Task: estimate the HSE06 result for Ru on Hf's site in monoclinic HfO2 (P21/c) (charge -1, spin 1/2, about C1 symmetry, nucleus: O with 1 Ru at 2.00 Å and 2 Hf at 2.04 to 2.06 Å, 2.0 Å from the atom with the most spin).
Answer: isotropic ¹⁷O HFCC 0.63 MHz, anisotropic part b of the ¹⁷O hyperfine interaction (A∥ = a_iso + 2b) -4.89 MHz, eQV_zz/h at the ¹⁷O nucleus -3.61 MHz, nuclear quadrupole coupling asymmetry η 0.70, spin-up minus spin-down electron count in the atom's Voronoi cell 0.019 electrons and net p-electron spin within the atom's projector augmented-wave sphere 0.008 electrons

Task: estimate the r2SCAN on HSE06 geometries result for Cl on O's site next to a vacancy of Al in α-Al2O3 (R-3c) (charge +1, spin 1/2, about C1 symmetry, nucleus: O with 3 Al at 1.78 to 1.87 Å, 4.3 Å from the atom with the most spin) (remark: the ground state is unsure; in a test radical the isotropic part was over 25% off the all-electron value).
Answer: isotropic ¹⁷O HFCC -10.2 MHz and anisotropic part b of the ¹⁷O hyperfine interaction (A∥ = a_iso + 2b) -8.75 MHz

Q: What does r2SCAN on HSE06 geometries give for C on O's site next to Ga on Si's site in alpha-quartz SiO2 (P3221) (charge -1, spin 1, about C1 symmetry, nucleus: O with 2 Si at 1.61 to 1.62 Å, 2.81 Å from the atom with the most spin) (remark: in a test radical the isotropic part was over 25% off the all-electron value)?
A: The isotropic ¹⁷O HFCC is -10.5 MHz and the anisotropic part b of the ¹⁷O hyperfine interaction (A∥ = a_iso + 2b) is -2.81 MHz.